Computed values

A Mo atom (bonded to 6 F, and to O of the surface) of intact adsorbed MoF6 on pristine anatase TiO2(101) (θ = 0.86 nm⁻²) was studied in HSE06 ΔSCF on r2SCAN+rVV10 geometries (remark: its lab check passed, but had no case like this; its calibration, in a metal, may not carry over; at best metastable, as a reacted form is lower; less sure, as electrons probably drifted into a level that the hole pulls down; functionals disagree widely; less sure for a transition metal in a compound), where its Mo 3d5/2 binding energy (referenced to the vacuum level of the adsorbate-free surface, calibrated to one measured line) equals 241.61 eV. A surface Mo atom (bonded to H and 10 Mo, and to Si of the adsorbate; level with the adsorbate-free surface's top heavy atom; one of 2 alike) beside intact adsorbed SiH2(NMe2)2 on bare (110)-oriented molybdenum surface (θ = 0.89 nm⁻²) was studied in PBEsol ΔSCF on r2SCAN+rVV10 geometries (remark: its lab check passed, but had no case like this), where its BE(Mo 3d5/2) relative to the Fermi edge with single-line experimental calibration equals 227.61 eV and its Mo 3d5/2 binding energy shift relative to the substrate peak equals -0.28 eV. Within r2SCAN ΔSCF on r2SCAN+rVV10 geometries, a Mo atom (in C10H26MoN3O; bonded to 3 N and O, and to O of the surface) of the adsorbed product of the step O-Mo(NtBu)2(NMe2)* + H2O → O-Mo(NtBu)(NHtBu)(NMe2)(OH)* (earlier: Mo(NtBu)2(NMe2)2 binds at O-H and loses NMe2 as HNMe2) on silanol-terminated SiO2 (α-cristobalite, (101) face) with 4.9 single ≡Si–OH sites per nm² (θ = 0.61 nm⁻²) (remark: its lab check passed, but had no case like this; its calibration, in a metal, may not carry over; the product may have lower forms; functionals disagree widely; less sure for a transition metal in a compound) is found to have a Mo 3d5/2 binding energy (referenced to the vacuum level of the adsorbate-free surface, calibrated to one measured line) of 236.90 eV. Within RPBE ΔSCF on r2SCAN+rVV10 geometries, a Mo atom (bonded to O and 4 Cl, and to 2 Co of the surface) of intact adsorbed MoOCl4 on bare (0001)-oriented cobalt surface (θ = 1.19 nm⁻²) (remark: its lab check passed, but had no case like this; its calibration, in a metal, may not carry over; at best metastable, as a reacted form is lower; about the mean of a spin-split line; less sure for a transition metal in a compound) is found to have a BE(Mo 3d5/2) relative to the Fermi edge with single-line experimental calibration of 228.62 eV.